{"formula": "cubic cadmium(II) selenide", "sg": "No. 216", "case": "ε_biax = +2% in the (110) plane, all other strains zero", "experiment": "unstrained CdSe (sphalerite, F-43m): band gap = 1.7 eV (300 K, direct)", "xc": "DFT-PBEsol", "theoretical lowest direct band-gap energy E_dir [eV]": 0.343}